Computed values

monoclinic HfO₂ (P2₁/c), Cu on the Hf site, charge +1, spin 1, about C1 symmetry, nucleus: Hf with 7 O at 2.03 to 2.32 Å, 2.32 Å from the atom with the most spin; HSE06 (remark: a lower, rearranged state exists; the ground state is unsure); Voronoi atomic spin population ρ: -0.015 electrons; site-projected net spin of s character (PAW sphere): -0.001 electrons; atomic p spin population ρp (PAW sphere): -0.001 electrons; atomic d spin population ρd (PAW sphere): -0.016 electrons
hafnon (HfO₄Si), Si vacancy, charge +1, spin 3/2, about Cs symmetry, nucleus: Si with 5 O at 1.65 to 1.78 Å, part of the defect, 3.28 Å from the atom with the most spin; PBEsol on HSE06 geometries (remark: this charge is never the stable one; a lower, rearranged state exists; the state is in doubt; the ground state is unsure); Voronoi atomic spin population ρ: -0.012 electrons